First-principles data

HISS predicts that Pt incorporated on the Hf sublattice in ordered Hf0.5Zr0.5O2 (Pc, no. 7) (net spin moment: 1 μB for charge -1, 0 μB for charge -2, metastable defect configuration for charge -2) (remark: such values missed their lab check) has an energy released on relaxing charge state -1 from the equilibrium geometry of charge state -2 to its own of 1.51 eV and an energy released on relaxing charge state -2 from the equilibrium geometry of charge state -1 to its own of 1.56 eV.
DFT (PBEsol) gives a 4-atom Ag cluster on bare β-Si3N4(0001) (unreacted with the surface) (remark: the same calculation in r2SCAN+rVV10 missed its lab check; the surface is metastable, as it has a lower form) an energy of the heaped or upright form less the flat-lying form of -0.01 eV.
r²SCAN+rVV10 predicts that the reaction O-Hf(NMe2)3* + H2O → O-Hf(NMe2)2(OH)* + HNMe2 (co-reactant's ligand exchange; following O-H* + Hf(NMe2)4 → O-Hf(NMe2)3* + HNMe2; the grafted Hf is bonded to two O of the surface) on monoclinic HfO2(-111) with hydroxyl coverages of 2.3 OH/nm² (terminal) and 2.3 OH/nm² (bridging) (periodic surface cell, 1.31 nm²) (remark: not checked against measurements) has a reactant adsorption energy (negative if bound) of -1.36 eV, an E_rxn (separated products vs. separated reactants) of -0.71 eV, a ΔE_rxn from the separated reactants to the adsorbed products, prior to desorption of -0.94 eV and an energy of desorption of the gaseous product of 0.23 eV.
ωB97M-V//ωB97X-D3(BJ) gives gaseous WCl4Br (name: bromotetrachlorotungsten) a ΔE_relax (cation, neutral geometry → cation geometry) of -0.15 eV and an anion energy change on optimisation from the neutral molecule's geometry of -0.33 eV.
HSE06 on r²SCAN geometries predicts that a Ga atom (neighbours O at 1.84, 1.84 and 1.87 Å; nearest metal Zn at 2.79 Å; 1.93 Å from the defect) with the most spin in its sphere at an O vacancy holding one H (charge 0; as H on metal; the missing O was bonded to 2 Ga and 1 Zn; nearest metals Zn at 1.4 Å, Ga at 1.9 Å, Ga at 2.3 Å, Zn at 3.1 Å and Zn at 3.7 Å) in amorphous oxide with a metal composition of In:Ga:Zn = 1:3:2 (remark: not checked against measurements; a learned potential made the glass; this method's Ga and In couplings were 30 to 70% too small in two measured radicals; the isotropic part lacks core polarization; this form is never the stable one in HSE06) has an isotropic hyperfine coupling a_iso of gallium-69 of 1448 MHz, a principal hyperfine parameter Aii(⁶⁹Ga), smallest by absolute value of 1371 MHz, an intermediate-magnitude principal value of the ⁶⁹Ga hyperfine tensor of 1374 MHz and a gallium-69 principal hyperfine parameter A of largest magnitude of 1599 MHz.
r²SCAN-D4/SMD//B3LYP-D4 gives acid hydrolysis of the Si–N bond in the silicon nitride cluster model Si(NH2)(OH)2-NH2 by H3O⁺ in aqueous solution (explicit solvation by 3 further H2O, 1 mol dm⁻³ etchant, by an associative mechanism) (remark: this method missed its lab check; the change with temperature is unreliable; ωB97M-V's Si-N barriers are far below those from measured etch rates) a per-bond log10 TST rate (rate in s⁻¹) for 1 M etchant at T = 80 °C of 8.3 and a per-bond log10 TST rate (rate in s⁻¹) for 1 M etchant at T = 160 °C of 9.4.
DFT (PBEsol) gives substitutional S at the Al site of the Σ5 (210)[001] symmetric tilt grain boundary in CsCl-type RuAl (areal solute density 1/1.19 nm⁻²) (remark: not checked against measurements) a solute-induced change in the work of separation per solute atom in the Rice-Wang model, solute staying where cleavage leaves it (negative = embrittling) of -0.64 eV.
ωB97X-D3(BJ) predicts that gaseous AlCl(NMe3)⁺ (doublet, cation of: chloro(trimethylamine)aluminium) has a ZPE correction of 3.428 eV.
PBEsol ΔSCF on r²SCAN+rVV10 geometries gives a surface Ni atom (bonded to 6 Al and 4 Ni, and to C of the adsorbate; 0.1 Å below the adsorbate-free surface's top heavy atom) beside intact adsorbed HCOOH on bare NiAl (110) substrate (surface coverage 1.08 nm⁻²) (remark: its lab check passed, but had no case like this) a Ni 2p3/2 binding energy (referenced to the Fermi level, calibrated to one measured line) of 853.06 eV and a binding energy offset of the nickel 2p3/2 photoemission peak from the substrate's own peak of 0.19 eV.
DFT-LDA predicts that a 5-layer stack of MoS2 in AbA BcB CbC AcA CaC stacking (registry given bottom first, anions in caps) (remark: not checked against measurements; the LDA lacks long-range dispersion) has an interlayer adhesion energy per interface of 12.73 meV/Å^2.
CCSD(T)//ωB97X-D3(BJ) predicts that the loss of F⁻ from CFCl2Br on gas-phase electron attachment to leave neutral CCl2Br (remark: not checked against measurements) has a thermochemical onset at 0 K of 1.13 eV.
PBEsol on r²SCAN geometries gives dissolved Mo in Al3Sc (Pm-3m, no. 221) (chemical potentials bounded by the elemental phases or spontaneous vacancy formation, competing compounds not considered) (remark: the same calculation in r2SCAN missed its lab check) an equilibrium Ea for Al-vacancy-assisted diffusion from the ground-state site, Al-rich of 4.51 eV and an equilibrium Ea for Al-vacancy-assisted diffusion from the ground-state site, Sc-rich of 2.76 eV.
r2SCAN meta-GGA gives iron solute at the Σ3[1-10](111) symmetrical tilt grain boundary in body-centered cubic molybdenum (areal solute density 1/0.69 nm⁻²) (remark: only its sign was checked against measurements) a Rice-Wang change in work of separation per solute atom, solute at its most stable site on either fracture surface (negative if embrittling) of 0.21 eV and a solute-induced change in work of separation, with the solute at its most stable site on either fracture surface of 0.05 J/m^2.
ωB97M-V//PBE0-D3(BJ) gives the gas-phase reaction AlH2(NHMe) → AlH + MeNH2 (remark: not checked against measurements) a reaction enthalpy at 298 K of 210.0 kJ/mol, a reaction Gibbs free energy at 298 K and 1 bar of 169 kJ/mol, a reaction Gibbs free energy at 500 K and 1 bar of 142 kJ/mol and a reaction Gibbs free energy at 700 K and 1 bar of 116 kJ/mol.
B2GP-PLYP-D3(BJ)//ωB97X-D3(BJ) predicts that the gas-phase dissociative electron attachment e⁻ + Htriaz → (CH3)2CHNHNNC(CH3)2⁻ + H (parent molecule: 1,3-diisopropyltriazene) (remark: not checked against measurements) has a thermochemical onset at 0 K of 2.65 eV.
r²SCAN+rVV10//rev-vdW-DF2 predicts that the reaction NiCp2* → Ni(cyclo[CCHCHCHCH])(Cp)* + H* on Si-terminated NiSi2(111) (remark: the same calculation in rev-vdW-DF2 missed its lab check) has an energy barrier for the surface reaction from the adsorbed initial state of 0.95 eV and an apparent activation barrier, referenced to the gas-phase reactant of -0.08 eV.